According to PBEsol+D3, SrCu2S2 (I4/mmm) has a mh* (harmonic average over directions) of 1.185 m₀, a polycrystalline shear modulus in the Voigt-Reuss-Hill approximation of 34.08 GPa, a polycrystalline Young's modulus (Hill) of 90.26 GPa, a stiffness matrix element C11 of 164.1 GPa and a stiffness matrix element C12 of 39.77 GPa. At the r²SCAN level, K2InBiBr6 (R3) shows a mh* (harmonic average over directions) of 0.332 m₀. According to r²SCAN+rVV10, MgAg2C2O6 (P-3) (remark: doubtful) has a mh* (harmonic average over directions) of 2.172 m₀. At the r²SCAN level, LiGaC4N4 (P-43m) shows a mh* (harmonic average over directions) of 3.227 m₀. According to mBEEF, PNO2Cl6 (C2/m) (remark: doubtful) has a mh* (harmonic average over directions) of 2.461 m₀. According to GGA-PBEsol, WO3 (P4/nmm) (+6.75% shear deformation between [100] and [001]) (remark: doubtful) has a mh* (harmonic average over directions) of 1.649 m₀. According to r²SCAN, NaAlSe2 (I-42d) (-1.6% [110] uniaxial strain) has a mh* (harmonic average over directions) of 0.640 m₀, a total energy per atom referenced to zero strain of 0.248 meV atom⁻¹ and a stress along the uniaxial loading direction (positive for tension) of -0.192 GPa. According to r²SCAN+SOC, ordered In0.2Al0.8P0.4As0.6 (I-4m2) has a mh* (harmonic average over directions) of 0.298 m₀. According to r²SCAN, LiIn3As2S2 (P-4m2) has a mh* (harmonic average over directions) of 0.228 m₀. At the SCAN+rVV10 level, Hg2Zn5Se7 (I-4m2) shows a mh* (harmonic average over directions) of 0.209 m₀. According to GGA-PBEsol, TiSiC2 (P6_3mc) (+0.75% [11-20] uniaxial strain) (remark: doubtful) has a mh* (harmonic average over directions) of 1.534 m₀. At the r²SCAN level, Sr2Cu2CdO2Se2 (I4/mmm) shows a mh* (harmonic average over directions) of 0.610 m₀.